{"formula": "Ba6Ag2N", "sg": "No. 14", "case": "(010) surface, Ba-terminated, with Ba beneath", "xc": "r2SCAN", "work function [eV]": 2.41}
{"formula": "BiCu3S3", "sg": "P212121", "case": "S on Bi's site", "xc": "r2SCAN with HSE06 band edges", "remark": "further charges may be stable", "unpaired electrons (charge -1)": 0.00, "unpaired electrons (charge -2)": 1, "unpaired electrons (charge -3)": 0.00}
{"formula": "zinc blende SiGe", "sg": "No. 216", "case": "As-F pair (As_Si–F_i), ordered alloy", "xc": "HSE06", "remark": "As_Si–F_i(+2) can rearrange into a lower defect; F_i(+1) can rearrange into a lower defect; F_i can rearrange into a lower defect", "binding energy (positive if they attract) (As_Si(+1) + F_i(+1) → As_Si–F_i(+2)) [eV]": -0.32}
{"formula": "LaZnPO", "sg": "No. 129", "case": "small electron polaron", "xc": "r2SCAN", "remark": "no self-trapped carrier was found", "trapping energy [eV]": 0.00}
{"formula": "xenotime-type ScPO4", "case": "O vacancy, defect formation energy minimized over growth conditions", "xc": "r2SCAN with HSE06 band edges", "formation energy with Fermi level at valence band top (charge +2) [eV]": -4.38, "formation energy with Fermi level at valence band top (charge +1) [eV]": -1.25, "formation energy with Fermi level at valence band top (charge 0) [eV]": 1.31, "formation energy with Fermi level at valence band top (charge -2) [eV]": 14.97}
{"formula": "Cu2ZrTe3", "sg": "No. 12", "case": "(100) surface, Cu-terminated, with Te beneath", "xc": "r2SCAN+rVV10", "work function [eV]": 4.50}
{"formula": "zinc-blende CdTe", "sg": "F-43m", "case": "vacancy of Cd next to a vacancy of Cd", "xc": "HSE06", "remark": "v_Cd–v_Cd can rearrange into a lower defect", "binding energy (positive if they attract) (Fermi level at the conduction band's bottom) [eV]": -1.21}
{"formula": "NiPtF6", "sg": "No. 148", "xc": "r2SCAN+U", "magnetic moment [μB/atom]": 0.25, "lab value": "saturation moment per atom = 0.136 μB (LiSbF6 type, 4.2 K, magnetization vs 1/H)"}
{"formula": "ZrCuSiAs-type LaZnAsO", "case": "H interstitial, defect formation energy minimized over growth conditions", "xc": "r2SCAN with HSE06 band edges", "formation energy with Fermi level in mid gap [eV]": 1.86}
{"formula": "ZnS", "sg": "No. 156", "case": "(11-20) surface, ZnS-terminated, with ZnS beneath", "xc": "r2SCAN", "tensile surface stress averaged over directions [N/m]": 0.2}
{"formula": "Sr(OH)2", "sg": "No. 62", "case": "(101) surface, terminated by a half-occupied layer of O, with 2 H beneath", "xc": "r2SCAN", "surface energy [J/m2]": 0.33}
{"formula": "In6S7", "sg": "No. 11", "case": "As on the S site, Wyck. 2e, frac. coords 0.24 0.25 0.23, defect's lowest-energy growth limit", "xc": "r2SCAN with HSE06 band edges", "formation energy with Fermi level in mid gap [eV]": 0.51}
{"formula": "Cs3AlGe2O7", "sg": "No. 15", "case": "(061) surface, terminated by a half-occupied layer of O, with AlO (out of CsAlGe2O2), Cs, CsGe2O (out of CsAlGe2O2), a half-occupied layer of O and CsO beneath, from the bulk band edges", "xc": "r2SCAN", "ionization potential [eV]": 5.59}
{"formula": "BaHf(BO3)2", "sg": "No. 167", "case": "Al on the Hf site", "xc": "r2SCAN with HSE06 band edges", "remark": "further charges may be stable", "unpaired electrons (charge 0)": 1, "unpaired electrons (charge -1)": 0.00}
{"formula": "HfSnS3", "sg": "No. 62", "xc": "r2SCAN+rVV10", "calculated least direct gap [eV]": 1.26, "calculated band gap with spin-orbit coupling [eV]": 1.26}
{"formula": "AgCrSe2", "sg": "No. 160", "case": "(10-14) surface, terminated by a half-occupied layer of Ag, with Se beneath, from the bulk band edges", "xc": "r2SCAN", "ionization potential [eV]": 5.23}
{"formula": "BaCu2GeS4", "sg": "No. 152", "case": "H interstitial, defect formation energy minimized over growth conditions", "xc": "r2SCAN with HSE06 band edges", "remark": "further charges may be stable", "formation energy with Fermi level at valence band top (charge +1) [eV]": 0.76, "formation energy with Fermi level at valence band top (charge 0) [eV]": 1.85, "formation energy with Fermi level at valence band top (charge -1) [eV]": 2.89}
{"formula": "alpha-quartz SiO2", "case": "C-S pair (C_O–S_O)", "xc": "PBE0", "remark": "C_O–S_O(+3) may not be converged; the host may rearrange around C_O–S_O(+2)", "transition level above valence band (+3/+2) [eV]": 0.56}
{"formula": "Rb3Sc2Cl9", "sg": "No. 167", "case": "(11-20) surface, Rb2Cl2-terminated, with RbCl beneath, from the bulk band edges", "xc": "HSE06", "ionization potential [eV]": 7.24}
{"formula": "leiteite (ZnAs2O4)", "case": "H interstitial", "xc": "r2SCAN+rVV10 with HSE06 band edges", "remark": "further charges may be stable", "zero phonon line (hole capture at charge -1) [eV]": 3.27, "relaxation energy (hole capture at charge -1) [eV]": 1.66, "emission peak if radiative (hole capture at charge -1) [eV]": 1.60, "emission width at 300 K (hole capture at charge -1) [eV]": 0.77}
{"formula": "Ba6SrZr(BO3)6", "sg": "No. 148", "case": "La on the Sr site", "xc": "r2SCAN with HSE06 band edges", "remark": "further charges may be stable", "zero phonon line (hole capture at charge 0) [eV]": 4.46, "relaxation energy (hole capture at charge 0) [eV]": 1.17, "mean phonon energy (hole capture at charge 0) [meV]": 80, "lower bound on the Huang Rhys factor (hole capture at charge 0)": 14.6, "classical barrier to nonradiative capture (hole capture at charge 0) [eV]": 2.31, "emission peak if radiative (hole capture at charge 0) [eV]": 3.29}
{"formula": "ZnO", "case": "Ni hopping between interstitial positions, q=+2, unpaired electrons: 2", "xc": "HSE06", "migration barrier (within the (0 0 1) plane) [eV]": 1.19}
{"formula": "perovskite YGaO3", "sg": "No. 62", "case": "Ga on the Y site", "xc": "DD-RSH-CAM", "remark": "further charges may be stable", "transition level above valence band (+2/+1) [eV]": 1.10, "transition level below conduction band (+2/+1) [eV]": 5.90, "transition level above valence band (+1/0) [eV]": 1.32, "transition level below conduction band (+1/0) [eV]": 5.68, "transition level above valence band (0/-2) [eV]": 5.59, "transition level below conduction band (0/-2) [eV]": 1.41}
{"formula": "RuAl2", "sg": "Fddd", "case": "Ru vacancy, in the growth that favours it most", "xc": "r2SCAN with HSE06 band edges", "formation energy with Fermi level at valence band top (charge +2) [eV]": 1.88}